{"formula": "amorphous InGaZnO4 of low density (4.75 g/cm³)", "case": "O atom (bonded to 2 Ga and 1 Zn at 1.86 to 1.95 Å), defect-free, quenched sample 6", "xc": "LAK on r2SCAN geometries", "remark": "such values missed their lab check; a learned potential made the glass", "¹⁷O quadrupole coupling constant (C_Q) [MHz]": 5.32}